Computed values

conversion of In(OH)2(OInCl2(H2O))(H2O) into InCl2(OOH)(H2O) and In(OH)3(H2O) by reaction with H2O2 in water, 1 mol dm⁻³ in pure water, undissociated forms, no explicit solvent
functional: LC-ωPBE-D3(BJ)/SMD//B3LYP-D4
remark: checked against only a few measurements
G(products) − G(reactants) at 25 °C: 55.9 kJ mol⁻¹